Relaxed structures from a DFT study of these cases:
- Ti in place of one Si atom in the top plane of the Si-terminated ZrSi2(021) surface; axes c < a < b
- Ti in place of one Si atom 0.4 Å below the Si-terminated ZrSi2(021) surface; axes c < a < b
- Ti in place of one Si atom 5.3 Å below the Si-terminated ZrSi2(021) surface; axes c < a < b
- Ti in place of one Si atom 5.6 Å below the Si-terminated ZrSi2(021) surface; axes c < a < b

They can include metastable forms, forms that only their symmetry keeps from distorting, and reference structures, such as a clean host or a free molecule. Many lattices were held, and may come from another functional. Learned potentials proposed many of the starting structures, and made any amorphous part.

A slab (31 Si, 1 Ti and 16 Zr atoms), relaxed in rev-vdW-DF2 with the first 16 atoms held:
48
Lattice="8.4584 0 0 -1.6152 7.2137 0 0 0 25.7" pbc="T T F"
Si 7.926 1.775 5.5
Si 7.119 5.381 5.5
Si 4.59 1.028 5.852
Si 3.782 4.634 5.852
Zr 1.922 0.43 6.544
Zr 1.115 4.037 6.544
Zr 6.049 3.248 6.8
Zr 5.241 6.855 6.8
Si 3.381 2.651 7.493
Si 2.574 6.258 7.493
Si 0.045 1.904 7.844
Si -0.763 5.511 7.844
Si 6.331 1.417 8.789
Si 5.524 5.024 8.789
Si 2.995 0.67 9.141
Si 2.187 4.277 9.141
Zr 0.325 0.072 9.843
Zr -0.481 3.681 9.845
Zr 4.457 2.893 10.138
Zr 3.651 6.499 10.138
Si 1.797 2.298 10.806
Si 0.993 5.905 10.803
Si 6.895 1.547 11.127
Si 6.083 5.15 11.131
Si 4.748 1.065 12.125
Si 3.925 4.668 12.122
Si 1.394 0.315 12.464
Si 0.591 3.922 12.47
Zr 6.39 3.326 13.104
Zr 5.574 6.934 13.1
Zr 2.869 2.52 13.435
Zr 2.052 6.161 13.437
Si 0.198 1.932 14.1
Si -0.615 5.554 14.095
Si 5.367 1.206 14.459
Si 4.568 4.813 14.451
Si 2.39 4.314 15.412
Si 3.277 0.748 15.57
Si 7.439 3.546 15.821
Si 6.609 7.18 15.824
Zr 4.737 3 16.382
Zr 3.933 6.526 16.381
Zr 1.267 2.164 16.687
Zr 0.482 5.802 16.672
Si 6.346 5.216 17.305
Si 7.025 1.573 17.358
Si 2.645 4.367 17.776
Ti 3.7 0.852 18.051

A slab (31 Si, 1 Ti and 16 Zr atoms), relaxed in rev-vdW-DF2 with the first 16 atoms held:
48
Lattice="8.4584 0 0 -1.6152 7.2137 0 0 0 25.7" pbc="T T F"
Si 7.926 1.775 5.5
Si 7.119 5.381 5.5
Si 4.59 1.028 5.852
Si 3.782 4.634 5.852
Zr 1.922 0.43 6.544
Zr 1.115 4.037 6.544
Zr 6.049 3.248 6.8
Zr 5.241 6.855 6.8
Si 3.381 2.651 7.493
Si 2.574 6.258 7.493
Si 0.045 1.904 7.844
Si -0.763 5.511 7.844
Si 6.331 1.417 8.789
Si 5.524 5.024 8.789
Si 2.995 0.67 9.141
Si 2.187 4.277 9.141
Zr 0.322 0.068 9.849
Zr -0.492 3.68 9.848
Zr 4.459 2.901 10.129
Zr 3.652 6.491 10.128
Si 1.793 2.3 10.774
Si 0.986 5.899 10.779
Si 6.894 1.541 11.155
Si 6.102 5.155 11.166
Si 4.718 1.048 12.054
Si 3.961 4.685 12.123
Si 1.384 0.284 12.464
Si 0.557 3.943 12.464
Zr 6.377 3.312 13.178
Zr 5.57 6.936 13.178
Zr 2.873 2.552 13.371
Zr 2.046 6.127 13.395
Si 0.337 1.968 13.988
Si -0.603 5.545 14.187
Si 5.086 1.13 14.381
Si 4.51 4.803 14.475
Si 3.028 0.684 15.407
Si 2.321 4.304 15.384
Ti 7.079 1.575 15.614
Si 7.373 3.851 16.127
Si 6.666 6.853 16.194
Zr 4.642 2.98 16.425
Zr 3.869 6.488 16.454
Zr 1.256 2.175 16.631
Zr 0.553 5.811 16.803
Si 3.544 0.824 17.734
Si 2.666 4.338 17.729
Si 6.197 5.135 17.731

A slab (31 Si, 1 Ti and 16 Zr atoms), relaxed in rev-vdW-DF2 with the first 16 atoms held:
48
Lattice="8.4584 0 0 -1.6152 7.2137 0 0 0 25.7" pbc="T T F"
Si 7.926 1.775 5.5
Si 7.119 5.381 5.5
Si 4.59 1.028 5.852
Si 3.782 4.634 5.852
Zr 1.922 0.43 6.544
Zr 1.115 4.037 6.544
Zr 6.049 3.248 6.8
Zr 5.241 6.855 6.8
Si 3.381 2.651 7.493
Si 2.574 6.258 7.493
Si 0.045 1.904 7.844
Si -0.763 5.511 7.844
Si 6.331 1.417 8.789
Si 5.524 5.024 8.789
Si 2.995 0.67 9.141
Si 2.187 4.277 9.141
Zr 0.333 0.081 9.828
Zr -0.488 3.672 9.816
Zr 4.458 2.89 10.112
Zr 3.659 6.504 10.117
Si 1.785 2.216 10.856
Si 0.947 5.978 10.859
Si 6.894 1.517 11.128
Si 6.164 5.205 11.135
Si 4.627 1.041 12.101
Si 4.009 4.688 12.066
Si 0.566 3.921 12.347
Zr 6.283 3.296 13.054
Zr 5.468 6.921 13.101
Ti 1.486 0.326 13.27
Zr 2.875 2.683 13.394
Zr 2.155 6.028 13.397
Si 0.003 2.103 14.046
Si -0.726 5.311 14.053
Si 5.388 1.225 14.492
Si 4.539 4.799 14.487
Si 3.192 0.724 15.304
Si 2.372 4.318 15.444
Si 6.563 7.16 15.744
Si 7.347 3.543 15.81
Zr 3.847 6.562 16.44
Zr 4.652 2.937 16.455
Zr 1.23 2.143 16.561
Zr 0.414 5.799 16.562
Si 7.098 1.548 17.295
Si 6.278 5.234 17.288
Si 3.346 0.752 17.661
Si 2.545 4.366 17.765

A slab (31 Si, 1 Ti and 16 Zr atoms), relaxed in rev-vdW-DF2 with the first 16 atoms held:
48
Lattice="8.4584 0 0 -1.6152 7.2137 0 0 0 25.7" pbc="T T F"
Si 7.926 1.775 5.5
Si 7.119 5.381 5.5
Si 4.59 1.028 5.852
Si 3.782 4.634 5.852
Zr 1.922 0.43 6.544
Zr 1.115 4.037 6.544
Zr 6.049 3.248 6.8
Zr 5.241 6.855 6.8
Si 3.381 2.651 7.493
Si 2.574 6.258 7.493
Si 0.045 1.904 7.844
Si -0.763 5.511 7.844
Si 6.331 1.417 8.789
Si 5.524 5.024 8.789
Si 2.995 0.67 9.141
Si 2.187 4.277 9.141
Zr 0.299 0.072 9.775
Zr -0.524 3.666 9.809
Zr 4.453 2.869 10.165
Zr 3.647 6.519 10.165
Si 1.717 2.457 10.726
Si 0.987 5.725 10.719
Si 6.929 1.529 11.151
Si 6.189 5.205 11.156
Ti 2.119 0.473 12.091
Si 4.082 4.706 12.141
Si 4.797 1.072 12.24
Si 0.595 3.92 12.523
Zr 6.44 3.329 13.136
Zr 5.65 6.958 13.142
Zr 2.962 2.7 13.506
Zr 2.208 6.037 13.503
Si 0.367 1.858 14.021
Si -0.497 5.689 14.025
Si 5.524 1.235 14.583
Si 4.678 4.844 14.552
Si 3.283 0.736 15.367
Si 2.545 4.362 15.553
Si 7.553 3.584 15.751
Si 6.712 7.193 15.841
Zr 4.823 2.972 16.526
Zr 4.006 6.594 16.531
Zr 1.371 2.206 16.687
Zr 0.566 5.805 16.689
Si 7.236 1.662 17.334
Si 6.443 5.183 17.303
Si 3.497 0.788 17.733
Si 2.719 4.4 17.87

A slab (31 Si, 1 Ti and 16 Zr atoms), relaxed in rev-vdW-DF2 with the first 16 atoms held:
48
Lattice="8.4584 0 0 -1.6152 7.2137 0 0 0 25.7" pbc="T T F"
Si 7.926 1.775 5.5
Si 7.119 5.381 5.5
Si 4.59 1.028 5.852
Si 3.782 4.634 5.852
Zr 1.922 0.43 6.544
Zr 1.115 4.037 6.544
Zr 6.049 3.248 6.8
Zr 5.241 6.855 6.8
Si 3.381 2.651 7.493
Si 2.574 6.258 7.493
Si 0.045 1.904 7.844
Si -0.763 5.511 7.844
Si 6.331 1.417 8.789
Si 5.524 5.024 8.789
Si 2.995 0.67 9.141
Si 2.187 4.277 9.141
Zr 0.292 0.086 9.885
Zr -0.511 3.651 9.878
Zr 4.461 2.979 10.076
Zr 3.688 6.425 10.075
Si 1.774 2.319 10.849
Si 0.976 5.876 10.841
Si 6.552 1.469 11.165
Si 6.061 5.145 11.164
Ti 3.947 0.889 11.789
Si 3.915 4.668 12.195
Si 1.313 0.307 12.537
Si 0.472 3.886 12.507
Zr 5.465 6.914 13.148
Zr 6.257 3.291 13.15
Zr 2.716 2.594 13.577
Zr 1.939 6.03 13.571
Si 0.066 1.913 14.149
Si -0.742 5.515 14.142
Si 5.045 1.129 14.277
Si 4.486 4.797 14.581
Si 3.084 0.69 15.523
Si 2.3 4.31 15.554
Si 6.487 7.15 15.843
Si 7.289 3.523 15.855
Zr 4.604 2.892 16.5
Zr 3.785 6.575 16.495
Zr 0.334 5.756 16.739
Zr 1.154 2.159 16.755
Si 7.006 1.565 17.349
Si 6.171 5.178 17.345
Si 3.309 0.738 17.853
Si 2.528 4.364 17.86
